DFT results

Mo2Se5Te3W2, two-dimensional crystal | MS2 (remark: doubtful) | E_vac − EF: 4.91 eV